## ordered Hf0.5Zr0.5O2 (Pc), antimony at the hafnium position (Sb_Hf), polar orthorhombic phase, Hf and Zr in alternate (001) planes, charge +1
DFT (r2SCAN) results
remark: such values missed their lab check, which had only other elements
Zr 3d ΔBE (initial state, defective minus perfect crystal, 2-atom average at 3.4 Å from the defect center): 0.21 eV
initial-state Zr 3d core-level binding energy shift relative to the pristine crystal for an atom 3.5 Å from the defect center: 0.23 eV
initial-state Zr 3d core-level binding energy shift relative to the pristine crystal for an atom 3.6 Å from the defect center: 0.08 eV
initial-state Zr 3d core-level binding energy shift relative to the pristine crystal for an atom 3.7 Å from the defect center: 0.20 eV

## amorphous In-Ga oxide (In:Ga = 1:5), Ga atom (neighbours O at 1.86, 1.89 and 1.94 Å; nearest metal In at 2.99 Å; 2.01 Å from the defect) with the most spin in its sphere at an O vacancy holding one H (charge 0; as H on metal; the missing O was bonded to 1 In and 2 Ga; nearest metals Ga at 1.8 Å, Ga at 2.0 Å, In at 2.1 Å, Ga at 3.6 Å and Ga at 3.6 Å)
DFT (r2SCAN) results
remark: not checked against measurements; a learned potential made the glass; it may ionize in a larger cell; this method's Ga and In couplings were 30 to 70% too small in two measured radicals; the isotropic part lacks core polarization; this form is never the stable one in HSE06
⁶⁹Ga isotropic hyperfine coupling constant: 3756 MHz
⁶⁹Ga hyperfine tensor principal component with the smallest absolute value: 3685 MHz
intermediate-magnitude ⁶⁹Ga A-tensor principal component: 3687 MHz
largest-magnitude principal component of the gallium-69 hyperfine interaction: 3895 MHz